First-principles data

optPBE-vdW predicts that Ti2VSi2Ge [Cmmm, No. 65] has a formation energy of -0.35 eV/atom.
BLYP gives Zr2Hf2CoIrSi4 [C222, No. 21] (remark: doubtful: it includes the strain energy of another functional's geometry) a formation energy of -0.41 eV/atom.
r2SCAN gives PbGe4C [P3m1, No. 156] a formation energy of 0.52 eV/atom.
SOGGA11 gives ReMoB2 [Amm2, No. 38] a formation energy of -0.22 eV/atom.
TM gives HfSnS4 [Cmmm, No. 65] a formation energy of -0.97 eV/atom.
HSE06 gives CaAu2In [Fm-3m, No. 225] (remark: doubtful: it includes the strain energy of another functional's geometry) a formation energy of -0.58 eV/atom.
PET-OMAD-S (machine-learned potential) gives Zr3Ti3C4 [C2] a formation energy of -0.67 eV/atom.
PET-OMat-S (machine-learned potential) predicts that Hf2ZrCo3Zn3In3 [Imm2, No. 44] has a formation energy of -0.17 eV/atom.
vdW-DF3-opt2 gives HfZrTiS6 [P3m1, No. 156] a formation energy of -1.64 eV/atom.
r2SCAN gives scheelite-type scandium orthovanadate a formation energy of -3.12 eV/atom.
HSE06 predicts that Zr2Ir [I4/mmm] has a formation energy of -0.70 eV/atom.
r2SCAN+rVV10 predicts that Sc2Zr2FeRuCo2 [I4mm, No. 107] has a formation energy of -0.29 eV/atom.
HSE06 gives TaTi2Mo3Al2 [C2] a formation energy of -0.25 eV/atom.
OFR2 gives Ba2SrV2O8 [R-3m, No. 166] a formation energy of -2.99 eV/atom.
r2SCAN+SOC gives InGa3S2Se4 [P1, No. 1] (remark: doubtful: it includes the strain energy of another functional's geometry) a formation energy of -0.73 eV/atom.
PBEsol predicts that Li2Be2PSb [P4mm, No. 99] has a formation energy of -0.37 eV/atom.
SCAN+rVV10 gives Ba2Zn2Al [Immm, No. 71] (remark: doubtful: it includes the strain energy of another functional's geometry) a formation energy of -0.25 eV/atom.
vdW-DF-cx predicts that Au2Al2STeSe2 [C2, No. 5] (remark: doubtful: it includes the strain energy of another functional's geometry) has a formation energy of -0.43 eV/atom.
r2SCAN+rVV10 gives TiNi2Si [Fm-3m] a formation energy of -0.65 eV/atom.
BLYP gives PtCu2Al [P4/mmm, No. 123] a formation energy of -0.47 eV/atom.
SevenNet-l3i5 (machine-learned potential) gives CsBaCO3F [P-6m2, No. 187] a formation energy of -2.43 eV/atom.
vdW-DF-cx gives Y2RuZn [P4/mmm] a formation energy of -0.40 eV/atom.
PBEsol gives YScCu [P4/nmm, No. 129] a formation energy of -0.15 eV/atom.
PBEsol predicts that Rb2AgRhF6 [Fm-3m, No. 225] has a formation energy of -1.98 eV/atom.
SevenNet-l3i5 (machine-learned potential) gives Ag2CuSnS4 [I-4, No. 82] a formation energy of -0.23 eV/atom.
OFR2 predicts that MoNi3Zn2 [P4/mmm] (remark: doubtful: it includes the strain energy of another functional's geometry) has a formation energy of -0.18 eV/atom.
r2SCAN+SOC gives CaAuAgIn [F-43m, No. 216] a formation energy of -0.49 eV/atom.
MACE-MPA-0 (machine-learned potential) predicts that Sn2S3 (ditin trisulfide) [P-3m1, No. 164] (remark: doubtful: it includes the strain energy of another functional's geometry) has a formation energy of -0.33 eV/atom. Measurements on Sn2S3 (Pnma) find a formation enthalpy of -63 kcal/mol (298 K).
r2SCAN+SOC predicts that SnSi3Ge4 [P3m1, No. 156] has a formation energy of 0.08 eV/atom.
rev-vdW-DF2 gives Rb3AuI2 [I4/mmm, No. 139] a formation energy of -1.26 eV/atom.
vdW-DF-C09 gives Ti3Nb3W2Al4 [I4/mmm, No. 139] a formation energy of -0.22 eV/atom.
r2SCAN gives Zr2GaP [R-3m, No. 166] a formation energy of -1.06 eV/atom.